- In5PAs4 (R-3m): r2SCAN (remark: doubtful) D(E) averaged from about 0.2 eV below to about 0.2 eV above EF 0.465 states/eV per atom
- Ru4PtPd4Co4 (I4/m), at the lattice parameters of Co4Pd4PtNi4: PBEsol (remark: doubtful) magnetic moment 0.44 μB/atom
- Al3PO7 (R3m): G0W0+BSE binding energy E_bind of the lowest momentum-direct exciton 0.779 eV, refractive index n at 589 nm with electron-hole interaction 1.618
- Sn4Cu2Ag (R-3m): r2SCAN+SOC volume 21.3 Å³/atom
- ZnSn2PbTe4 (Pmm2), external pressure of 1.5 GPa: r2SCAN spectral reflectance at 589 nm 54.59 %, imaginary part of the refractive index at 589 nm 3.030, refractive index at a wavelength of 193 nm 1.343, imaginary part of the refractive index at 193 nm 1.799
- Ni8Fe3Mn (Fmmm): PBEsol d_max from Mn to its first coordination shell 2.562 Å
- Pd3Hf2Si4 (P-3m1): PET-OMat-S (machine-learned potential) (remark: without LO-TO splitting) highest optical phonon frequency at Γ 303 cm⁻¹
- Pu2InSi (P4/mmm): r2SCAN (remark: not the ground state) magnetic moment 0.00 μB/atom